{"compound": "PbTeO4", "space_group": "C2/c", "method": "DFT-HSE06", "calculated band gap [eV]": 3.17}
{"compound": "monoclinic C40H32N2O2", "space_group": "C2, No. 5", "method": "DFT-HSE06", "calculated band gap [eV]": 2.85}